Within r²SCAN, NbTiB4 (space group P6/mmm, #191) (on the lattice of ZrTiB4) is found to have a D(E) averaged from about 0.2 eV below to about 0.2 eV above E_F of 0.273 states/eV per atom, an orientationally averaged unscreened plasma frequency of 6.481 eV, an ω_p (basal plane) of 6.551 eV, a Drude plasma frequency for light polarized along c of 6.338 eV, an orientationally averaged ρλ figure of merit of 9.175 10⁻¹⁶ Ω m² and a resistivity–mean free path product in the basal plane of 8.950 10⁻¹⁶ Ω m².
Within GGA-PBEsol, SrAl2Te4 (space group I422) (-0.75% biaxial strain in the (001) plane) (remark: without LO-TO splitting) is found to have a highest Γ-point phonon frequency of 342 cm-1.
Within r²SCAN, Ca6Ni3Pd2Rh (space group Immm, #71) is found to have a D(E) averaged from about 0.4 eV below to about 0.4 eV above E_F of 0.490 states/eV per atom, a maximum zone-centre phonon frequency ω_max of the modelled cell of 233.6 cm-1 and a mixing enthalpy with respect to Fm-3m Ca2NiPd and Fm-3m Ca2NiRh of 2.848 meV atom⁻¹.
ordered CaBr3.5Cl0.5 (space group P1, #1) was studied in GGA-PBEsol, where its low-frequency dielectric constant equals 15.